DFT results

## hydroxylated (0001) surface of hexagonal La$_{2}$O$_{3}$ with 10.0 OH groups per square nanometer, band of the La-O stretch of OH bonded to two La and Mo (mixed with the antisymmetric La-O stretch of O bonded to three La and Mo; one mode per cell) at the reacting site after the step O-H* + MoO2Cl2 → O-MoO2Cl* + HCl, cell area 1.2 nm²
PBEsol results
remark: not checked against measurements; one of several forms of this termination; the product may have lower forms
infrared band strength per cell for out-of-plane polarisation: 6.7 km/mol

## bare Ru(0001), band of the rock of CH3 bonded to N (the 2nd highest in wavenumber of 3 such; one mode per cell) at the reacting site after the step SiMe3* → SiMe2* + Me* (earlier: SiMe3(NMe2) dissociates at its bond to NMe2), 1.0 nm² cell
r2SCAN+rVV10 results
remark: not checked against measurements; the product may have lower forms
infrared band strength per cell for out-of-plane polarisation: 0.0 km/mol

## hydroxylated (001) surface of monoclinic HfO$_{2}$ with 7.6 bridging OH groups per nm², band of the bend of OH bonded to two Hf (the 3rd highest in wavenumber of 3 such; 4 modes per cell), cell area 1.1 nm²
PBEsol results
remark: not checked against measurements; less sure, as it couples to atoms that were held; rough, from few k-points
in-plane IR intensity per cell (x + y): 1900 km/mol

## amorphous SiO2 with 4.1 OH per nm², band of the bend of OH bonded to Si (mixed with the Si-O stretch of OH bonded to Si; the 3rd highest in wavenumber of 3 such; one mode per cell) at the reacting site after the step O-H* + SiMe3(NC4H8) → O-SiMe2(NC4H8)* + CH4, 1.5 nm² cell
r2SCAN+rVV10 results
remark: not checked against measurements; one small patch, and a learned potential made the glass; the product may have lower forms
infrared band strength per cell for out-of-plane polarisation: 2.3 km/mol

## adsorbate-free Mo(110), band of the rock of CH3 bonded to Al (the lower in wavenumber of 2 such; one mode per cell) at the reacting site after the step AlHMe2 → AlMe2* + H*, cell area 1.1 nm²
r2SCAN+rVV10 results
remark: not checked against measurements; the product may have lower forms
infrared band strength per cell for out-of-plane polarisation: 0.2 km/mol

## Ge(111), with one H on each top Ge atom, band of the antisymmetric C-H stretch of CH3 bonded to N (the lower in wavenumber of 2 such; 9 modes per cell) at the reacting site after the step Ge-H* + Hf(NMe2)4 → Ge-Hf(NMe2)3* + HNMe2, 1.2 nm² cell
rev-vdW-DF2 results
remark: not checked against measurements; the product may have lower forms
infrared band strength per cell for out-of-plane polarisation: 110 km/mol

## surface-hydroxylated α-Al$_{2}$O$_{3}$(0001) with bridge-bonded OH at an areal density of 15.3 nm⁻², band of the O-H stretch of hydrogen-bonded OH bonded to two Al (the lower in wavenumber of 2 such; one mode per cell) at the reacting site before the step O-H* + O-HfCl3* → (O)2HfCl2* + HCl (earlier: HfCl4 binds at O-H and loses Cl as HCl), cell area 1.4 nm²
PBEsol results
remark: not checked against measurements
infrared band strength per cell for out-of-plane polarisation: 8.0 km/mol

## adsorbate-free Ir(111), band of the skeletal bend at CH bonded to two C and Ir (mixed with the skeletal bend at Ir bonded to two C and 9 Ir; bend of CH bonded to two C and Ir; the highest in wavenumber of 3 such; 2 modes per cell) at the reacting site before the step C5H5* + H* → CpH (earlier: CpH dissociates at a bond to H), cell area 1.0 nm²
r2SCAN+rVV10 results
remark: not checked against measurements
infrared band strength per cell for out-of-plane polarisation: 0.6 km/mol

## amorphous InGaZnO$_{4}$ surface with 6.9 OH groups per nm², band of the O-H stretch of hydrogen-bonded OH bonded to two Zn (one mode per cell) at the reacting site after the step O-H* + AlMe3 → O-AlMe2* + CH4, cell area 1.2 nm²
PBEsol results
remark: not checked against measurements; one small patch, and a learned potential made the glass; the product may have lower forms; rough, from few k-points
in-plane IR intensity per cell (x + y): 480 km/mol

## β-Si$_{3}$N$_{4}$(0001) covered with NH$_{2}$ (6.0 nm⁻²) and NH (6.0 nm⁻²), band of the rock of NH2 bonded to Si (5 modes per cell) at the reacting site before the step Mo(CO)6 → Mo(CO)5* + CO, cell area 1.5 nm²
rev-vdW-DF2 results
remark: not checked against measurements
infrared band strength per cell for out-of-plane polarisation: 7.5 km/mol

## Si(001)-(2×1) surface terminated with hydrogen except at the reaction site, band of the scissor of BH2 bonded to two Si (one mode per cell) at the reacting site after the step BH3(g) → BH2* + H* (at neighbouring atoms of two dimers in one row (bare Si and bare Si)), cell area 2.4 nm²
rev-vdW-DF2 results
remark: not checked against measurements; the product may have lower forms
infrared band strength per cell for out-of-plane polarisation: 6.5 km/mol

## m-ZrO$_{2}$($\bar{1}$11) surface without adsorbates, band of the antisymmetric deformation of CH3 bonded to N (mixed with the umbrella of CH3 bonded to N; the higher in wavenumber of 2 such; 2 modes per cell) at the reacting site after the step SiMe3(NMe2) → SiMe3* + NMe2*, cell area 1.3 nm²
PBEsol results
remark: not checked against measurements; the product may have lower forms
infrared band strength per cell for out-of-plane polarisation: 5.2 km/mol

## adsorbate-free W(110), band of the bend of CH bonded to two C and Ru (mixed with the C-C stretch of CH bonded to two C and Ru; the highest in wavenumber of 6 such; 2 modes per cell) at the reacting site after the step RuCp2 → Ru(C5H5)* + C5H5*, cell area 1.1 nm²
r2SCAN+rVV10 results
remark: not checked against measurements; the product may have lower forms
infrared band strength per cell for out-of-plane polarisation: 0.0 km/mol

## bare GaN(10$\bar{1}$0), band of the symmetric C-H stretch of CH3 bonded to N (2 modes per cell) at the reacting site after the step SiMe3(NMe2) → SiMe3* + NMe2*, cell area 1.0 nm²
rev-vdW-DF2 results
remark: not checked against measurements; the product may have lower forms
infrared band strength per cell for out-of-plane polarisation: 29 km/mol